Simulation summary

compound & case & method & remark & shortest Re-Mo distance from the solute [Å] & Bader charge of the Re solute [e] & Voronoi volume of the Re solute [Å³] \\
\hline
Re at the Σ7 (321)/[-111] symmetric tilt GB in bcc Mo & most stable solute configuration, Γ = 1/0.93 atoms/nm² & r2SCAN & - & 2.51 & -0.85 & 15.2 \\
Re at the coincidence interface of Mo(110) with TiN(001) & most stable site, one solute atom per 0.84 nm², matched at 12:10 surface cells, rotated by 26.2°, TiN strained by -1.9% and -4.1% & r2SCAN & an idealized interface, with no sites tried inside the TiN & 2.57 & -0.80 & 15.7 \\